First-principles data

crystal; symmetry; system; method; remark; result
Y3PBi2; P-3m1; -; N12; doubtful: it includes the strain energy of another functional's geometry; formation energy from the elements -0.99 eV atom⁻¹
Bi4STe5; P1; Sb substituting for Te (site 5 of 5), 1 in 15; rev-vdW-DF2; -; calculated energy gap between occupied and unoccupied states 0.000 eV
Sc2SiTe; R-3m; As_Si center, 1 out of 7; r2SCAN+D3(BJ); -; mean density of states in a window of roughly ±0.4 eV centred on EF 0.197 states/eV per atom
MgCdZnTe3; Imm2; -; HSE; -; volume per atom 32.6 Å^3/atom
CaZrP2; -; (11-20)-cut slab, approximately 9 Å thick, indexed in the ordered unit cell, with Ba on the outermost Ca sites; BEEF-vdW; -; E_vac − E_VBM 3.45 eV
Pb4SSeTe2; R-3m; neutral Pb vacancy (next to 3 Se and 3 Te), 32-atom cell; HSE; -; "calculated widest band gap in the vicinity of the Fermi level 0.917 eV; calculated energy gap between occupied and unoccupied states 0.000 eV"
Sr5Ca3Si4; Pm; neutral Sr vacancy (site 1 of 5), 24-atom cell; r2SCAN+D3(BJ)-ATM; -; total magnetic moment per cell 1.991 Bohr magnetons
Ta3Nb5 (110); P4/mmm; film thickness 9.3 Å; r²SCAN; -; mean density of states in a window of roughly ±0.2 eV centred on EF 1.290 states/eV per atom
InHBr (001); C2/m; film thickness 13.4 Å; HSE; -; E_vac − E_CBM 2.63 eV
Mg3Pt3Al2; P63/mcm; -; LDA; -; mean density of states in a window of roughly ±0.4 eV centred on EF 0.364 states/eV per atom
Na2ScSbSe2S2; P2/m; -; WC; -; formation energy from the elements -1.17 eV atom⁻¹
Ba2AgAuAs2; P-6m2; -; LDA; -; mean density of states in a window of roughly ±0.4 eV centred on EF 0.126 states/eV per atom
CaMgAgGa (110); F-43m; film thickness 4.9 Å; HSEsol; -; calculated band-gap energy 0.00 eV
In2Ga4As5Sb; Pm; Ga_As⁰ center (site 3 of 5), vs. pure elements, 48 atoms/cell; r²SCAN; doubtful; formation enthalpy 1.75 eV
Sc5HfN4 (100); C2/m; film thickness 13.4 Å; GGA-PBEsol; -; calculated band-gap energy 0.00 eV
TeAsCl; -; V_Cl⁰ center in a sheet, cell size N_atoms = 36; GGA-PBEsol; -; "total magnetic moment per cell 1 Bohr magnetons; largest local spin magnetic moment μ_spin 0.077 Bohr magnetons"